Within HSE06 on r2SCAN geometries, 4H-SiC (space group P6₃mc) in which Te replaces 6.25% of the Si atoms (3.0×10²¹ cm⁻³) (uncharged dopants in a regular array, each on a quasi-cubic site next to 4 carbon atoms, r2SCAN lattice as before doping, mirror-only site symmetry, SOC ignored) (remark: not checked against measurements; its carriers are neither clearly free nor bound) is found to have a calculated mean energy of the impurity band in the gap (above the valence band edge) of 2.31 eV, a calculated bottom of the impurity band in the gap (above the valence band edge) of 1.32 eV, a calculated top of the impurity band in the gap (above the valence band edge) of 2.81 eV, a filling of the impurity band in the gap of 94 %, a share on Te of the impurity band in the gap of 35 % and a share on Te's neighbors of the impurity band in the gap of 35 %.
In2O3 (space group Ia-3) with 6.25% of the In atoms replaced by P (1.9×10²¹ cm⁻³) (ordered neutral dopants, site CN = 6 (O neighbors), undoped-host lattice (r2SCAN), site sym. 2, w/o SOC) was studied in r2SCAN (remark: not checked against measurements; the host is distorted throughout the cell), where its calculated mean energy of the impurity band in the gap (above the valence band edge) equals 0.28 eV, its calculated bottom of the impurity band in the gap (above the valence band edge) equals 0.05 eV, its calculated top of the impurity band in the gap (above the valence band edge) equals 0.55 eV, its filling of the impurity band in the gap equals 100 %, its share on P of the impurity band in the gap equals 0.0 % and its share on P's neighbors of the impurity band in the gap equals 44 %.
the R3m phase of InGaZnO4 with antimony impurities occupying 4% of the indium lattice sites (4.9×10²⁰ per cm³) (crystal with separate Ga and Zn layers, neutral dopants in a periodic supercell, undoped r2SCAN lattice parameters, without SOC) was studied in LAK on r2SCAN geometries (remark: not checked against measurements), where its calculated mean energy of the impurity band in the gap (above the valence band edge) equals 1.63 eV, its calculated bottom of the impurity band in the gap (above the valence band edge) equals 1.44 eV, its calculated top of the impurity band in the gap (above the valence band edge) equals 1.67 eV, its filling of the impurity band in the gap equals 100 %, its share on Sb of the impurity band in the gap equals 31 % and its share on Sb's neighbors of the impurity band in the gap equals 49 %.